DFT results

Li3GaH6 (C2/m, #12) was studied in MS1, where its electron effective mass equals 0.49 electron masses.
Gd2Rh3Al (R-3m) (at 5 GPa) was studied in r²SCAN, where its density of states within about 0.2 eV of the Fermi level equals 0.411 states/eV per atom, its spin polarisation near the Fermi level equals 11.79 % and its largest spin moment on one atom equals 7.118 μB.
LaZrN2 (R-3m, #166) (+2.25% biaxial strain parallel to (0001)) was studied in r²SCAN, where its strain normal to the (0001) plane equals -1.595 %.
Within N12-SX, CaPb2Te3 (P-3m1, #164) is found to have a calculated smallest direct gap of 1.660 eV.
Within r²SCAN, VS (P63mc, #186) is found to have a density of states within about 0.2 eV of the Fermi level of 0.537 states/eV per atom, a mean Fermi velocity of 2.860 10⁵ m/s, a spin polarisation near the Fermi level of 96.57 % and a largest spin moment on one atom of 2.615 μB.
Within GGA-PBEsol, HgGaN3O6 (R3, #146) is found to have an electron effective mass of 0.43 electron masses.
Within SevenNet-l3i5 (machine-learned potential), MgInSnP (P4mm) is found to have a lowest optical phonon at the zone centre (negative if imaginary) of 36.90 cm⁻¹.
C6H5NO3 (P21/m, #11) (P = 4 GPa) was studied in r²SCAN+D3(BJ)-ATM, where its hole mass (harmonic mean over directions) equals 1.619 m_e.